Simulation summary

With r2SCAN, we obtain for ScTi2N3 (space group Immm) an a-axis length of 3.044 Å, a lattice parameter b of 4.318 Å, a c-axis lattice parameter of 9.146 Å, a D_calc of 5.047 g cm⁻³ and an average nearest-neighbor distance of 2.133 Å.

Calculations on FeRh3Al2 (space group P4/mmm) with r2SCAN yield an a-axis length of 2.976 Å, a c-axis lattice parameter of 8.988 Å, a D_calc of 8.731 g cm⁻³, an average nearest-neighbor distance of 2.574 Å, a d_min(Fe–first shell) of 2.599 Å and a longest Fe bond length in the first coordination shell of 2.599 Å.

Calculations on CsPbTlCl6 (space group P312) with r2SCAN yield an a-axis length of 7.256 Å, a c-axis lattice parameter of 7.522 Å, a D_calc of 3.665 g cm⁻³, an average nearest-neighbor distance of 2.748 Å, a d_min(Pb–first shell) of 2.901 Å and a longest Pb bond length in the first coordination shell of 2.901 Å.

Calculations on PbSnTe2 (space group R3m) (+2.4% uniaxial strain along [1-100]) with HSE06 yield an a-axis length of 4.517 Å, a c-axis lattice parameter of 24.35 Å, a D_calc of 6.840 g cm⁻³, an average nearest-neighbor distance of 3.060 Å, a d_min(Te–first shell) of 3.026 Å and a longest Te bond length in the first coordination shell of 3.400 Å.

Calculations on Ga3NPAs (space group P3m1) (at 5 GPa) with PBEsol yield an a-axis length of 3.618 Å, a c-axis lattice parameter of 9.006 Å, a D_calc of 5.353 g cm⁻³, an average nearest-neighbor distance of 2.148 Å, a d_min(P–first shell) of 2.270 Å and a longest P bond length in the first coordination shell of 2.283 Å.

With r2SCAN, we obtain for ordered Mg0.25Cd0.75O (space group Cmmm) an a-axis length of 6.524 Å, a lattice parameter b of 9.218 Å, a c-axis lattice parameter of 3.245 Å, a D_calc of 7.242 g cm⁻³, an average nearest-neighbor distance of 2.248 Å and a Cd–neighbour distance averaged over the 6 closest atoms of 2.336 Å.

With r2SCAN+D3(BJ), we obtain for ordered Cd0.25Hg0.75O (space group Pm) (-1% biaxial strain in the (010) plane) an a-axis length of 3.441 Å, a lattice parameter b of 5.309 Å, a c-axis lattice parameter of 6.772 Å, a D_calc of 10.63 g cm⁻³, an average nearest-neighbor distance of 2.045 Å and a d_min(O–first shell) of 2.004 Å.

Calculations on InGa5Sb6 (space group R3) with r2SCAN yield an a-axis length of 7.569 Å, a c-axis lattice parameter of 21.63 Å, a D_calc of 5.543 g cm⁻³ and an average nearest-neighbor distance of 2.667 Å.

Calculations on Sc2ZrIn (space group P4/mmm) with r2SCAN yield an a-axis length of 3.343 Å, a c-axis lattice parameter of 8.282 Å, a D_calc of 5.308 g cm⁻³ and an average nearest-neighbor distance of 3.122 Å.

Calculations on NaAgF2 (space group P6_3/mmc) with r2SCAN yield an a-axis length of 3.226 Å, a c-axis lattice parameter of 11.66 Å, a D_calc of 5.338 g cm⁻³ and an average nearest-neighbor distance of 2.315 Å.

When SeO2 (selenolite, P42/mbc) is measured, the density is 4.162 g/cm³. Calculations on selenium(IV) oxide (space group P2_12_12_1) with r2SCAN+rVV10 yield an a-axis length of 4.284 Å, a lattice parameter b of 4.992 Å, a c-axis lattice parameter of 8.026 Å, a D_calc of 4.294 g cm⁻³, an average nearest-neighbor distance of 1.679 Å and a Se–neighbour distance averaged over the 3 closest atoms of 1.759 Å.

With r2SCAN, we obtain for Ga5AlN6 (space group Cmmm) (+2% biaxial strain in the (001) plane) an a-axis length of 4.273 Å, a lattice parameter b of 12.83 Å, a c-axis lattice parameter of 4.112 Å, a D_calc of 6.771 g cm⁻³, an average nearest-neighbor distance of 2.056 Å and a d_min(Al–first shell) of 2.056 Å.